Computed values

Ga3AlP2As2 (R3m), (11-20) in-plane biaxial strain of +1%
functional: PET-MAD-S 1.6 (machine-learned potential)
energy relative to the unstrained cell: 2.133 meV/atom
mean in-plane stress, positive in tension: 1.545 GPa

orthorhombic nickel germanide (Pnma), (010) in-plane biaxial strain of -0.8%
functional: MACE-MPA-0 (machine-learned potential)
energy relative to the unstrained cell: 0.592 meV/atom
mean in-plane stress, positive in tension: -0.863 GPa

delafossite ScCuO2 (R-3m), [0001] axis strained uniaxially by -1.2%
functional: PET-MAD-S 1.6 (machine-learned potential)
energy relative to the unstrained cell: 1.927 meV/atom
uniaxial stress, positive in tension: -4.045 GPa

wurtzite cadmium selenide, (10-10) in-plane biaxial strain of +1%
functional: DFT-r2SCAN
energy relative to the unstrained cell: 1.249 meV/atom
mean in-plane stress, positive in tension: 0.691 GPa

bulk Janus 3R-MoSSe, (0001) plane strained biaxially by +1.5%, remaining dimensions unchanged
functional: r2SCAN+D3(BJ)
energy relative to the unstrained cell: 6.438 meV/atom
mean in-plane stress, positive in tension: 3.720 GPa

Cd2Hg2ZnS5 (R3m), -0.75% biaxial strain in the (0001) plane
functional: DFT-r2SCAN
energy relative to the unstrained cell: 0.820 meV/atom
mean in-plane stress, positive in tension: -0.718 GPa

Hg2GeTe4 (I-4), +3.38% shear strain between [001] and [100]
functional: DFT-r2SCAN
energy relative to the unstrained cell: 2.132 meV/atom
shear stress: 0.603 GPa

cubic gallium nitride, (110) in-plane biaxial strain of +1%
functional: PET-OMat-S (machine-learned potential)
energy relative to the unstrained cell: 2.729 meV/atom
mean in-plane stress, positive in tension: 3.662 GPa

Cu7Si (copper silicide) (Fm-3m), under uniaxial strain of +1% in the [110] direction, other dimensions fixed
functional: GFN1-xTB (tight binding)
energy relative to the unstrained cell: 0.517 meV/atom
uniaxial stress, positive in tension: 1.115 GPa

GaAl6P4As3 (R3m), -1% biaxial strain in the (11-20) plane
functional: PET-OMat-S (machine-learned potential)
energy relative to the unstrained cell: 2.292 meV/atom
mean in-plane stress, positive in tension: -1.637 GPa

GaAl2NP2 (P3m1), (0001) in-plane biaxial strain of +0.5%
functional: PET-OMAD-S (machine-learned potential)
energy relative to the unstrained cell: 0.507 meV/atom
mean in-plane stress, positive in tension: 0.976 GPa

indium monoxide (InO) (I4/mmm), (001) in-plane biaxial strain of +2%
functional: MS2
energy relative to the unstrained cell: 7.552 meV/atom
mean in-plane stress, positive in tension: 3.524 GPa

In5GaP5As (P3m1), (11-20) in-plane biaxial strain of -1%
functional: GFN1-xTB (tight binding)
energy relative to the unstrained cell: 1.734 meV/atom
mean in-plane stress, positive in tension: -1.097 GPa

ruthenium (Ru), [0001] axis strained uniaxially by -1.5%
functional: EAM (force field)
energy relative to the unstrained cell: 5.177 meV/atom
uniaxial stress, positive in tension: -8.147 GPa

iridium (Ir), (111) in-plane biaxial strain of -1.6%
functional: MEAM (force field)
energy relative to the unstrained cell: 19.94 meV/atom
mean in-plane stress, positive in tension: -14.72 GPa

KAgC2 (potassium silver carbide) (P4/mmm), (110) in-plane biaxial strain of -0.75%
functional: PET-OMat-S (machine-learned potential)
energy relative to the unstrained cell: 1.324 meV/atom
mean in-plane stress, positive in tension: -1.181 GPa